First-principles data

Compound; Space group; System; Functional; Theoretical smallest direct gap [eV]
cadmium zinc chloride (Cd2ZnCl6); C2/m, no. 12; ε_biax = +1.6% in the (010) plane, all other strains zero; optB86b-vdW; 3.598